First-principles data

Within r2SCAN+rVV10, the band of the bend of OH bonded to Si (mixed with the Si-O stretch of OH bonded to Si; one mode per cell) at the reacting site before the step O-HfBr3* + H2S → O-HfBr2(SH)* + HBr (earlier: HfBr4 binds at O-H and loses Br as HBr) on α-cristobalite SiO2(101) with 4.9 single silanols per nm² (1.6 nm² cell) (remark: not checked against measurements) is found to have an infrared intensity per cell for polarization perpendicular to the surface of 39 km/mol.